Computed values

| compound | symmetry | system | method | result |
|---|---|---|---|---|
| Lu4Sc2CoO12 | P1 | - | MACE-MPA-0 (machine-learned potential) | lowest optical phonon frequency at Γ (imaginary shown as negative) 81.17 cm^-1 |
| BaOsFeO6 | P-31m | - | PBEsol | volume 14.2 Å^3/atom |
| MnN$_2$Se$_2$ | C2/m | 120-degree spiral spin configuration | rev-vdW-DF2 | density of states N(E) averaged over approximately E$_F$ ± 0.4 eV 0.416 states/eV per atom; largest local magnetic moment (spin contribution) 2.712 μ_B |
| Hf4BC3 | Pm-3m | +1.6% uniaxial strain along [111] | PET-MAD-S 1.6 (machine-learned potential) | elastic strain energy 3.391 meV per atom; tension-positive uniaxial stress 5.426 GPa |